formula  system  theory  remark  result
rutile GeO2 (P42/mnm) containing 2.2×10²¹ cm⁻³ substitutional Cl on O sites (3.12% site fraction)  periodic array of neutral dopants, at the undoped r2SCAN lattice, site symmetry mm2  r2SCAN  not checked against measurements  mean Cl nearest-neighbour bond length 2.177 angstrom; distance from Cl to its closest neighboring atom 2.177 angstrom; largest distance from Cl to a nearest neighbor 2.178 angstrom; Cl offset from the regular lattice position 0.08 angstrom; mean nearest-neighbour distance at the substitution site in the pristine host 1.888 angstrom
cubic ZnS (F-43m) with Cl at 6.25% of the S positions and a dopant density of 1.6 × 10²¹ /cm³  ordered doping, neutral -43m-symmetry centers, lattice parameters constrained to those of the undoped r2SCAN crystal  r2SCAN  not checked against measurements  mean Cl nearest-neighbour bond length 2.535 angstrom; Cl offset from the regular lattice position 0.00 angstrom; mean nearest-neighbour distance at the substitution site in the pristine host 2.334 angstrom